{"formula": "Ba₂Cu₄Zn₅", "sg": "C2/m, No. 12", "case": "(001)-oriented surface, 18.7 Å film", "xc": "GAM", "density of states within about 0.2 eV of the Fermi level [states/eV per atom]": 0.486}
{"formula": "Pd₄P", "sg": "I4₁/a, No. 88", "case": "(001)-oriented surface, 8.3 Å film", "xc": "r2SCAN", "density of states within about 0.2 eV of the Fermi level [states/eV per atom]": 0.433}
{"formula": "ZnIr₂Sn₂", "sg": "P3̄m1, No. 164", "case": "(112̄0)-oriented surface, 8.7 Å film", "xc": "r²SCAN+rVV10", "density of states within about 0.2 eV of the Fermi level [states/eV per atom]": 0.462}
{"formula": "RuCoCu₂", "sg": "P4/mmm, No. 123", "xc": "PBEsol+SOC", "density of states within about 0.2 eV of the Fermi level [states/eV per atom]": 1.250, "largest spin moment on one atom [μB]": 1.684, "largest orbital moment on one atom, in size [μB]": 0.105}
{"formula": "Sr₄ZnIn", "case": "(110)-oriented film, about 8 Å thick", "xc": "HSE12+SOC", "density of states within about 0.2 eV of the Fermi level [states/eV per atom]": 0.674}
{"formula": "Y₃Ag₃Si₂Ge", "sg": "P6̄2m, No. 189", "case": "(101̄0)-oriented surface, 12.1 Å film", "xc": "vdW-DF", "density of states within about 0.2 eV of the Fermi level [states/eV per atom]": 0.248}
{"formula": "ZrTaSi", "sg": "P4/nmm, No. 129", "case": "(100)-oriented surface, 5.7 Å film", "xc": "HSE06", "density of states within about 0.2 eV of the Fermi level [states/eV per atom]": 0.741}
{"formula": "Y2PdAg", "sg": "P4/mmm", "case": "(110) surface, 9.9 Å film", "xc": "HISS", "remark": "doubtful", "density of states within about 0.2 eV of the Fermi level [states/eV per atom]": 0.526}
{"formula": "Hf₂CoGe₂", "sg": "P4/mbm, No. 127", "case": "(100)-oriented surface, 12.4 Å film", "xc": "r²SCAN+rVV10", "density of states within about 0.2 eV of the Fermi level [states/eV per atom]": 0.379}
{"formula": "Au₂Ni₃Sn₂", "sg": "R3̄m, No. 166", "xc": "PBEsol", "density of states within about 0.2 eV of the Fermi level [states/eV per atom]": 0.461, "shear modulus (Hill average) [GPa]": 38.03, "Young's modulus (Hill average) [GPa]": 105.2, "elastic constant C11 [GPa]": 224.4, "elastic constant C12 [GPa]": 152.4, "elastic constant C13 [GPa]": 97.54}
{"formula": "BaAg₅Ga₂", "sg": "Immm, No. 71", "xc": "r²SCAN+D4", "density of states within about 0.2 eV of the Fermi level [states/eV per atom]": 0.418}
{"formula": "CaAg₂In", "sg": "P6₃/mmc, No. 194", "case": "(101̄0)-oriented surface, 12.3 Å film", "xc": "SOGGA", "density of states within about 0.2 eV of the Fermi level [states/eV per atom]": 0.483}